Relaxed structures from a DFT study of these cases:
- an O vacancy with added F near the interface of amorphous SiO2 on β-Ga2O3(-201)
- an O vacancy near the interface of amorphous SiO2 on β-Ga2O3(-201)

They can include metastable forms and reference structures, such as a clean host or a free molecule. Learned potentials proposed many of the starting structures, and made any amorphous part.

A periodic cell (FGa60O156Si33, charge +1), relaxed in r2SCAN:
250
Lattice="10.5862 0 0 0.3246 10.5813 0 0 0 27.0751" pbc="T T T"
Ga 7.991 0.581 0.35
Ga 4.101 6.811 0.295
Ga 10.265 2.88 0.604
Ga 1.764 4.749 0.668
O 9.775 1.102 0.825
O 3.519 5.139 0.86
O 5.823 7.144 0.906
O 8.046 9.38 0.872
O 8.989 6.539 1.033
O 1.422 3.022 1.123
O 2.07 0.332 1.198
O 10.776 8.884 1.228
Ga 6.377 8.818 1.296
O 6.928 1.631 1.385
O 3.031 7.978 1.362
O 4.122 2.367 1.484
O 9.064 3.854 1.535
O 6.289 4.461 1.482
O 5.131 10.09 1.489
O 0.841 5.965 1.666
Ga 0.153 0.053 2.243
Ga 4.541 4.092 2.233
Ga 9.047 8.43 2.218
Ga 5.329 1.168 2.338
Ga 7.461 3.208 2.297
Ga 2.453 2.058 2.391
Ga 6.589 6.107 2.35
Ga 1.472 7.534 2.418
Ga 3.525 9.579 2.388
Ga 9.698 5.444 2.52
O 7.212 7.971 2.961
O 9.538 10.016 3.234
O 0.801 1.477 3.304
O 1.72 9.294 3.308
O 3.493 0.723 3.427
O 5.772 2.845 3.436
O 2.994 3.633 3.408
O 7.959 5.285 3.433
O 5.083 5.652 3.404
O 10.067 7.283 3.374
O 6.38 0.06 3.605
O 8.545 2.235 3.607
O 0.153 4.337 3.68
O 4.546 8.511 3.654
O 2.327 6.505 3.77
Ga 8.054 0.56 4.147
Ga 10.238 2.645 4.168
Ga 1.848 4.79 4.217
Ga 6.205 9.012 4.248
Ga 4.043 6.858 4.273
Ga 9.943 7.355 5.242
Ga 1.541 9.415 5.207
Ga 3.378 0.917 5.277
Ga 5.578 3.043 5.264
Ga 7.799 5.197 5.299
O 5.072 1.352 5.798
O 7.285 3.504 5.776
O 9.517 5.658 5.759
O 1.047 7.756 5.826
O 3.22 9.811 5.825
O 0.052 0.009 6.013
O 7.894 0.671 6.007
O 10.125 2.772 6.015
O 6.595 6.37 6.041
O 8.722 8.49 6.001
O 2.258 2.119 6.099
O 4.443 4.219 6.1
O 1.706 4.895 6.079
O 3.855 6.999 6.114
O 6.013 9.118 6.072
Ga 8.287 2.435 7.04
Ga 10.554 4.56 6.997
Ga 9.377 10.041 7.05
Ga 6.068 0.297 7.053
Ga 0.662 1.551 7.089
Ga 2.898 3.637 7.143
Ga 5.074 5.745 7.134
Ga 2.089 6.659 7.083
Ga 7.213 7.874 7.125
Ga 4.225 8.765 7.109
O 8.925 4.118 7.809
O 6.66 1.831 7.983
O 9.468 1.225 8.077
O 3.272 5.392 8.127
O 0.538 6.081 8.092
O 5.435 7.516 8.101
O 2.669 8.196 8.112
O 7.595 9.644 8.072
O 4.836 10.318 8.105
O 1.081 3.314 8.152
O 1.682 0.482 8.323
O 8.223 6.767 8.346
O 10.386 8.93 8.255
O 3.925 2.596 8.416
O 6.102 4.675 8.369
Ga 9.922 7.245 8.826
Ga 1.481 9.39 8.848
Ga 3.365 0.922 8.95
Ga 5.647 2.994 9.009
Ga 7.812 5.033 8.966
F 8.046 2.968 9.595
Ga 7.41 9.805 9.937
Ga 9.188 1.466 9.985
Ga 0.911 3.42 10.03
Ga 3.108 5.495 9.981
Ga 5.253 7.639 9.96
O 6.963 8.088 10.42
O 9.117 10.292 10.383
O 4.799 5.944 10.497
O 0.33 1.78 10.572
O 2.6 3.85 10.617
O 1.979 6.736 10.747
O 9.803 7.306 10.691
O 4.143 8.898 10.673
O 1.287 9.431 10.693
O 5.975 0.364 10.841
O 3.124 1.1 10.786
O 5.563 3.186 10.888
O 7.647 5.195 10.854
O 10.297 4.54 10.958
Ga 7.969 7.016 11.609
Ga 10.171 9.207 11.596
O 8.302 2.15 11.679
Ga 0.442 6.158 11.712
Ga 2.62 8.331 11.714
Ga 5.745 4.896 11.834
Ga 1.405 0.737 11.876
Ga 4.668 10.426 11.916
Ga 3.548 2.806 12.008
Ga 6.446 1.796 12.078
Ga 8.737 4.064 12.104
O 8.605 8.654 12.455
O 6.331 6.493 12.631
O 2.905 10.009 12.64
O 10.356 0.153 12.678
O 4.737 1.553 12.801
O 0.696 7.875 12.823
O 1.926 2.297 12.919
O 4.178 4.417 12.863
O 1.4 5.142 13.016
O 8.973 5.955 12.984
O 3.598 7.284 12.986
Ga 9.112 1.343 13.241
O 6.953 3.763 13.247
O 5.66 9.357 13.165
O 9.705 3.09 13.512
O 7.422 0.68 13.581
Ga 3.064 5.683 13.616
Ga 7.437 9.473 13.594
Ga 5.325 7.633 13.704
Ga 0.865 3.527 13.788
Si 8.438 6.591 14.458
O 7.362 7.828 14.542
Si 0.577 7.916 14.461
Si 6.998 3.925 14.9
O 0.923 9.408 14.947
O 1.663 6.861 15.042
O 9.78 7.304 15.055
O 7.839 5.29 15.236
O 4.787 7.269 15.39
O 0.785 4.197 15.494
O 9.322 0.488 15.557
O 7.66 2.592 15.558
O 5.515 4.042 15.559
O 3.158 5.194 15.679
Si 1.52 5.522 15.982
Si 0.531 10.48 16.09
O 1.197 1.17 16.289
Si 8.124 1.288 16.384
O 3.26 2.814 16.422
Si 4.183 4.131 16.446
Si 4.837 8.062 16.757
O 3.898 9.41 16.83
O 6.899 0.339 16.861
O 6.375 8.494 17.113
Si 2.145 2.042 17.306
O 0.952 5.997 17.386
O 0.489 9.601 17.432
O 8.933 1.722 17.704
O 4.451 4.599 17.975
O 4.24 7.172 17.991
Si 6.765 9.797 17.98
O 3.046 1.098 18.233
O 8.113 4.16 18.163
O 1.307 2.993 18.32
Si 3.817 10.146 18.289
O 9.136 6.451 18.703
Si 4.861 5.944 18.825
O 6.466 6.141 18.789
Si 10.756 6.31 18.774
O 5.379 10.146 18.805
Si 8.466 2.743 18.851
Si 0.987 9.251 18.939
O 8.007 9.522 18.99
Si 7.895 5.48 19.085
O 2.579 9.481 19.127
O 0.737 7.706 19.305
O 7.085 2.212 19.523
Si 0.632 3.477 19.727
O 0.544 5.091 19.75
O 10.544 10.142 19.837
O 9.726 2.855 19.853
O 4.299 5.951 20.341
Si 8.995 9.809 20.253
O 7.883 4.985 20.624
Si 6.921 1.576 21.016
O 1.439 3.068 21.043
O 8.057 0.447 21.096
O 5.444 0.952 21.21
O 9.104 8.56 21.282
O 3.291 10.331 21.707
Si 4.383 5.618 21.944
Si 7.286 4.364 22.002
O 7.313 2.746 22.055
Si 4.136 0.838 22.154
O 5.724 4.742 22.158
O 3.533 2.312 22.285
O 3.022 4.822 22.344
Si 2.328 3.362 22.357
O 0.882 8.812 22.525
Si 9.821 8.666 22.74
Si 2.156 9.807 22.806
O 4.513 6.899 22.934
O 8.258 4.93 23.152
O 1.175 0.604 23.312
O 9.264 10.016 23.466
O 4.646 0.442 23.636
O 9.319 7.358 23.557
O 1.416 3.134 23.709
O 3.073 9.211 23.995
Si 8.268 6.231 24.11
O 6.734 6.657 24.253
Si 0.882 1.754 24.381
Si 5.213 7.164 24.404
Si 4.412 9.899 24.634
O 9.887 1.621 24.723
O 5.49 8.733 24.767
Si 8.98 0.246 24.86
O 7.657 0.702 25.639
O 8.726 5.798 25.584
O 4.275 6.592 25.58
O 1.609 1.464 25.822
O 9.933 9.702 25.875
O 4.063 10.56 26.075
O 0.253 7.223 26.279
O 1.816 9.384 26.298
Si 2.24 0.197 26.633
Si 0.384 8.779 26.649
O 10.722 4.621 26.684
Si 9.803 6.036 26.735

A periodic cell (FGa60O156Si33, charge -1), relaxed in r2SCAN:
250
Lattice="10.5862 0 0 0.3246 10.5813 0 0 0 27.0751" pbc="T T T"
Ga 4.101 6.831 0.318
Ga 7.991 0.587 0.367
Ga 10.26 2.885 0.643
Ga 1.767 4.751 0.683
O 9.784 1.099 0.808
O 3.521 5.148 0.823
O 5.828 7.164 0.902
O 8.044 9.381 0.86
O 8.982 6.55 1.035
O 1.43 3.012 1.094
O 2.067 0.316 1.196
O 10.773 8.89 1.226
Ga 6.377 8.831 1.339
O 6.927 1.639 1.378
O 4.114 2.361 1.45
O 6.293 4.468 1.447
O 3.024 7.992 1.37
O 9.054 3.872 1.534
O 5.124 10.096 1.499
O 0.83 5.981 1.647
Ga 4.565 4.064 2.213
Ga 9.044 8.437 2.224
Ga 0.16 0.055 2.256
Ga 5.313 1.196 2.33
Ga 7.44 3.226 2.297
Ga 6.583 6.089 2.336
Ga 2.478 2.072 2.383
Ga 1.473 7.528 2.439
Ga 3.528 9.585 2.421
Ga 9.691 5.453 2.536
O 7.218 7.978 2.962
O 9.531 10.028 3.222
O 0.801 1.496 3.281
O 1.712 9.296 3.315
O 3.477 0.718 3.433
O 5.775 2.849 3.432
O 2.989 3.649 3.385
O 7.96 5.3 3.437
O 5.077 5.657 3.383
O 10.074 7.293 3.373
O 6.383 0.056 3.585
O 8.554 2.236 3.584
O 0.163 4.336 3.661
O 4.559 8.503 3.654
O 2.337 6.499 3.763
Ga 8.046 0.576 4.146
Ga 10.239 2.65 4.17
Ga 1.855 4.787 4.225
Ga 4.053 6.848 4.279
Ga 6.211 9.019 4.261
Ga 9.939 7.36 5.249
Ga 1.538 9.415 5.225
Ga 3.377 0.917 5.285
Ga 5.585 3.043 5.258
Ga 7.803 5.201 5.311
O 5.075 1.347 5.779
O 7.292 3.506 5.767
O 9.524 5.665 5.75
O 1.044 7.755 5.822
O 3.222 9.806 5.82
O 0.048 0.018 6.005
O 7.892 0.675 5.999
O 10.129 2.777 6.009
O 6.591 6.38 6.032
O 8.711 8.499 5.987
O 2.255 2.124 6.09
O 4.444 4.223 6.089
O 1.702 4.897 6.08
O 3.853 7.001 6.114
O 6.009 9.122 6.075
Ga 10.547 4.567 7.006
Ga 9.368 10.052 7.047
Ga 6.056 0.305 7.055
Ga 0.662 1.559 7.093
Ga 8.282 2.457 7.051
Ga 2.905 3.636 7.143
Ga 5.075 5.742 7.133
Ga 2.087 6.662 7.083
Ga 7.207 7.879 7.13
Ga 4.218 8.771 7.123
O 8.943 4.113 7.824
O 6.65 1.838 7.962
O 9.464 1.228 8.069
O 3.271 5.396 8.12
O 0.54 6.086 8.096
O 5.431 7.519 8.099
O 2.659 8.198 8.108
O 7.59 9.648 8.07
O 4.828 10.328 8.098
O 1.088 3.312 8.151
O 10.381 8.935 8.239
O 1.684 0.483 8.318
O 8.225 6.767 8.331
O 3.928 2.601 8.408
O 6.111 4.68 8.361
Ga 9.918 7.253 8.817
Ga 1.474 9.395 8.848
Ga 3.365 0.931 8.962
Ga 5.651 3.001 9.001
Ga 7.824 5.028 8.956
F 7.996 2.947 9.592
Ga 7.396 9.806 9.941
Ga 9.174 1.471 9.975
Ga 0.907 3.408 10.034
Ga 3.095 5.506 9.972
Ga 5.242 7.647 9.963
O 6.958 8.084 10.417
O 9.102 10.302 10.384
O 4.784 5.951 10.492
O 0.31 1.777 10.582
O 2.584 3.87 10.621
O 9.792 7.302 10.68
O 4.144 8.9 10.674
O 1.267 9.427 10.685
O 5.962 0.356 10.843
O 3.118 1.134 10.782
O 7.643 5.192 10.847
O 1.982 6.745 10.764
O 5.548 3.192 10.88
O 10.291 4.534 10.965
Ga 7.953 7.016 11.611
Ga 10.159 9.213 11.584
O 8.276 2.152 11.678
Ga 0.433 6.164 11.692
Ga 2.632 8.367 11.725
Ga 5.734 4.905 11.81
Ga 1.428 0.706 11.89
Ga 3.558 2.773 11.973
Ga 4.627 10.427 11.953
Ga 6.415 1.785 12.066
Ga 8.726 4.066 12.101
O 8.608 8.644 12.454
O 6.336 6.47 12.646
O 10.352 0.144 12.686
O 2.893 9.999 12.674
O 4.736 1.548 12.823
O 0.68 7.863 12.824
O 1.926 2.296 12.915
O 4.18 4.395 12.854
O 1.372 5.147 13.023
O 8.965 5.948 12.987
O 3.601 7.283 12.992
Ga 9.102 1.342 13.192
O 5.664 9.346 13.174
O 6.954 3.756 13.257
O 9.694 3.083 13.516
Ga 3.058 5.668 13.525
O 7.436 0.67 13.617
Ga 7.441 9.462 13.587
Ga 5.327 7.621 13.695
Ga 0.858 3.515 13.766
Si 8.426 6.591 14.453
Si 0.569 7.896 14.453
O 7.37 7.834 14.564
Si 6.999 3.922 14.895
O 1.666 6.86 15.05
O 0.907 9.386 14.96
O 9.783 7.274 15.064
O 7.833 5.287 15.246
O 4.801 7.272 15.4
O 0.803 4.176 15.489
O 9.311 0.455 15.607
O 7.662 2.598 15.583
O 5.519 4.025 15.577
O 3.164 5.188 15.707
Si 1.531 5.511 15.962
Si 0.526 10.459 16.092
O 1.189 1.156 16.299
Si 8.112 1.28 16.383
Si 4.183 4.125 16.448
O 3.269 2.797 16.455
Si 4.842 8.06 16.757
O 3.906 9.412 16.848
O 6.876 0.349 16.881
O 6.371 8.492 17.155
Si 2.132 2.031 17.309
O 0.949 5.975 17.376
O 0.514 9.588 17.445
O 8.903 1.709 17.725
O 4.465 4.587 17.987
O 4.237 7.17 17.996
Si 6.756 9.807 17.996
O 8.091 4.158 18.173
O 3.009 1.081 18.261
O 1.289 2.979 18.329
Si 3.815 10.139 18.305
Si 10.752 6.301 18.75
O 9.13 6.451 18.692
Si 4.858 5.94 18.821
O 6.463 6.149 18.811
O 5.374 10.163 18.83
Si 8.439 2.739 18.855
Si 1.002 9.231 18.943
O 8.004 9.541 19.01
Si 7.891 5.484 19.086
O 2.594 9.448 19.151
O 0.735 7.687 19.306
O 7.061 2.222 19.551
Si 0.607 3.474 19.723
O 0.521 5.087 19.743
O 10.565 10.128 19.845
O 9.701 2.856 19.857
O 4.296 5.946 20.34
Si 9.013 9.818 20.256
O 7.894 4.995 20.631
Si 6.944 1.575 21.042
O 8.11 0.477 21.095
O 1.393 3.085 21.057
O 5.496 0.898 21.273
O 9.103 8.572 21.29
O 3.32 10.307 21.703
Si 4.39 5.615 21.939
Si 7.299 4.372 22.008
O 7.327 2.753 22.075
Si 4.138 0.84 22.15
O 3.546 2.324 22.152
O 5.732 4.739 22.154
Si 2.336 3.358 22.334
O 3.029 4.818 22.34
O 0.89 8.806 22.52
Si 9.826 8.675 22.747
Si 2.168 9.798 22.798
O 4.52 6.896 22.922
O 8.269 4.94 23.157
O 1.192 0.608 23.268
O 9.28 10.03 23.466
O 9.32 7.365 23.557
O 4.551 0.538 23.682
O 1.476 3.11 23.711
O 3.075 9.207 23.992
Si 8.277 6.237 24.126
O 6.737 6.652 24.25
Si 0.93 1.731 24.38
Si 5.228 7.198 24.385
O 5.541 8.783 24.625
Si 4.411 9.908 24.629
O 9.937 1.61 24.726
Si 9.007 0.25 24.874
O 7.686 0.722 25.639
O 8.733 5.806 25.593
O 4.286 6.699 25.58
O 1.689 1.42 25.787
O 9.943 9.686 25.862
O 4.092 10.474 26.108
O 0.249 7.221 26.272
O 1.817 9.368 26.287
Si 2.266 0.16 26.651
O 10.721 4.622 26.683
Si 0.387 8.771 26.66
Si 9.81 6.034 26.759

A periodic cell (FGa60O156Si33, net moment 1 μB), relaxed in r2SCAN:
250
Lattice="10.5862 0 0 0.3246 10.5813 0 0 0 27.0751" pbc="T T T"
Ga 4.121 6.797 0.304
Ga 8.021 0.561 0.36
Ga 10.288 2.864 0.611
Ga 1.79 4.73 0.678
O 9.809 1.08 0.814
O 3.544 5.123 0.843
O 5.849 7.127 0.888
O 8.077 9.355 0.858
O 9.007 6.522 1.033
O 1.448 3 1.112
O 2.088 0.3 1.196
O 10.796 8.863 1.222
Ga 6.406 8.796 1.285
O 6.97 1.601 1.403
O 6.322 4.437 1.448
O 3.053 7.965 1.361
O 4.149 2.338 1.454
O 5.16 10.065 1.489
O 9.098 3.833 1.553
O 0.857 5.958 1.649
Ga 0.194 0.025 2.236
Ga 4.591 4.041 2.214
Ga 9.077 8.399 2.211
Ga 5.343 1.165 2.323
Ga 7.471 3.203 2.294
Ga 6.611 6.062 2.324
Ga 2.51 2.046 2.374
Ga 1.512 7.5 2.429
Ga 3.556 9.556 2.397
Ga 9.725 5.429 2.525
O 7.246 7.939 2.94
O 9.564 9.998 3.218
O 0.841 1.456 3.284
O 1.74 9.263 3.308
O 3.514 0.686 3.427
O 5.812 2.824 3.442
O 3.022 3.613 3.402
O 7.989 5.269 3.438
O 5.115 5.627 3.393
O 10.086 7.257 3.387
O 6.399 0.028 3.598
O 8.575 2.227 3.62
O 4.572 8.473 3.646
O 0.192 4.334 3.681
O 2.363 6.474 3.769
Ga 8.071 0.545 4.107
Ga 10.285 2.633 4.115
Ga 1.894 4.761 4.237
Ga 6.238 8.965 4.212
Ga 4.08 6.819 4.277
Ga 1.566 9.376 5.208
Ga 3.413 0.881 5.271
Ga 5.61 3.02 5.256
Ga 7.818 5.182 5.294
Ga 9.963 7.308 5.259
O 5.113 1.317 5.783
O 7.319 3.486 5.809
O 9.527 5.62 5.811
O 1.062 7.724 5.833
O 3.248 9.775 5.818
O 7.91 0.664 5.983
O 10.201 2.753 5.978
O 6.611 6.341 6.041
O 8.742 8.459 6.013
O 6.044 9.05 6.037
O 0.414 10.569 6.006
O 2.325 2.095 6.113
O 4.478 4.193 6.101
O 1.734 4.872 6.095
O 3.878 6.971 6.116
Ga 6.072 0.168 6.937
Ga 8.48 2.429 6.86
Ga 10.596 4.546 7.044
Ga 9.407 10.013 7.04
Ga 0.746 1.515 7.087
Ga 5.098 5.714 7.146
Ga 2.113 6.628 7.082
Ga 7.236 7.824 7.142
Ga 4.226 8.728 7.12
Ga 2.964 3.606 7.179
F 6.594 1.818 7.838
O 9.012 3.979 7.929
O 9.478 1.202 8.009
O 1.145 3.281 8.15
O 3.305 5.37 8.134
O 0.567 6.061 8.12
O 5.458 7.499 8.102
O 2.679 8.166 8.113
O 7.601 9.676 8.058
O 4.875 10.298 8.067
O 1.741 0.455 8.323
O 8.255 6.71 8.333
O 10.402 8.919 8.255
O 4.052 2.561 8.435
O 6.145 4.642 8.36
Ga 9.936 7.234 8.829
Ga 1.504 9.373 8.854
Ga 3.431 0.899 8.98
Ga 7.857 4.971 8.987
Ga 5.687 3.054 9.174
O 7.724 2.783 9.591
Ga 9.149 1.499 9.892
Ga 7.367 9.859 9.945
Ga 0.905 3.431 10.04
Ga 3.099 5.531 9.99
Ga 5.24 7.666 9.971
O 6.957 8.128 10.397
O 9.074 10.356 10.382
O 0.265 1.806 10.548
O 4.79 5.969 10.506
O 2.583 3.891 10.62
O 1.979 6.787 10.74
O 9.789 7.334 10.683
O 4.137 8.936 10.656
O 1.26 9.459 10.682
O 5.926 0.458 10.791
O 3.104 1.155 10.78
O 10.285 4.58 10.94
O 7.638 5.226 10.853
O 5.45 3.262 11.007
O 8.208 2.305 11.613
Ga 7.944 7.058 11.603
Ga 10.148 9.246 11.566
Ga 0.445 6.199 11.684
Ga 2.626 8.397 11.727
Ga 1.418 0.732 11.865
Ga 5.68 4.964 11.916
Ga 3.539 2.832 12.015
Ga 4.596 10.474 11.957
Ga 6.374 1.832 12.125
Ga 8.712 4.163 12.117
O 8.6 8.687 12.44
O 6.329 6.542 12.648
O 10.333 0.19 12.656
O 2.873 10.028 12.672
O 0.673 7.895 12.817
O 4.691 1.569 12.857
O 1.887 2.33 12.889
O 4.123 4.46 12.932
O 1.361 5.183 13.009
O 8.938 5.991 12.996
O 3.596 7.323 12.983
Ga 9.098 1.405 13.125
O 5.667 9.398 13.149
O 6.909 3.811 13.289
O 7.429 0.733 13.514
O 9.672 3.127 13.479
Ga 3.014 5.75 13.618
Ga 7.442 9.508 13.575
Ga 5.312 7.685 13.702
Ga 0.842 3.557 13.756
Si 0.556 7.927 14.448
Si 8.406 6.634 14.469
O 7.365 7.894 14.566
Si 6.973 3.962 14.931
O 1.654 6.871 15.032
O 0.89 9.416 14.95
O 9.775 7.303 15.064
O 7.81 5.332 15.261
O 4.78 7.295 15.391
O 0.77 4.209 15.475
O 9.278 0.473 15.586
O 7.642 2.618 15.576
O 5.499 4.065 15.619
O 3.132 5.221 15.748
Si 1.494 5.534 15.98
Si 0.496 10.485 16.087
O 1.155 1.184 16.292
Si 8.1 1.306 16.39
O 3.238 2.818 16.44
Si 4.152 4.143 16.478
Si 4.822 8.072 16.761
O 3.882 9.42 16.843
O 6.865 0.368 16.876
O 6.352 8.508 17.147
Si 2.108 2.05 17.304
O 0.893 6.014 17.37
O 0.487 9.608 17.436
O 8.908 1.735 17.716
O 4.421 4.59 18.019
O 4.219 7.173 17.99
Si 6.739 9.823 17.992
O 2.992 1.099 18.244
O 8.088 4.174 18.173
O 1.276 3.007 18.323
Si 3.794 10.156 18.297
O 9.1 6.475 18.711
Si 4.833 5.95 18.835
O 6.438 6.15 18.807
Si 10.72 6.327 18.765
O 5.354 10.178 18.818
Si 8.44 2.756 18.858
Si 0.978 9.256 18.939
O 7.985 9.554 19.006
Si 7.868 5.494 19.092
O 2.57 9.472 19.143
O 0.714 7.713 19.307
O 7.065 2.225 19.542
Si 0.603 3.495 19.726
O 0.51 5.109 19.742
O 10.54 10.151 19.839
O 9.7 2.87 19.862
Si 8.992 9.824 20.256
O 4.278 5.969 20.354
O 7.87 4.997 20.632
Si 6.925 1.581 21.032
O 8.078 0.469 21.106
O 1.401 3.102 21.052
O 5.465 0.924 21.239
O 9.1 8.571 21.282
O 3.305 10.317 21.7
Si 4.378 5.623 21.95
Si 7.281 4.371 22.009
Si 4.131 0.843 22.145
O 7.307 2.753 22.071
O 3.529 2.321 22.198
O 5.717 4.743 22.161
Si 2.326 3.367 22.345
O 3.019 4.826 22.358
O 0.89 8.803 22.516
Si 9.827 8.666 22.736
Si 2.165 9.797 22.798
O 4.521 6.905 22.931
O 8.261 4.931 23.154
O 1.185 0.599 23.288
O 9.28 10.018 23.464
O 9.325 7.356 23.55
O 4.59 0.503 23.657
O 1.449 3.115 23.714
O 3.08 9.207 23.989
Si 8.28 6.229 24.118
O 6.745 6.653 24.261
Si 0.913 1.733 24.382
Si 5.231 7.184 24.394
Si 4.418 9.904 24.624
O 9.921 1.607 24.733
O 5.53 8.763 24.683
Si 9.006 0.234 24.868
O 7.686 0.693 25.645
O 8.748 5.79 25.584
O 4.287 6.649 25.576
O 1.66 1.427 25.804
O 9.958 9.677 25.862
O 4.093 10.506 26.091
O 0.269 7.203 26.269
O 1.835 9.359 26.29
Si 2.268 0.163 26.639
Si 0.405 8.756 26.648
O 0.153 4.601 26.682
Si 9.827 6.016 26.742
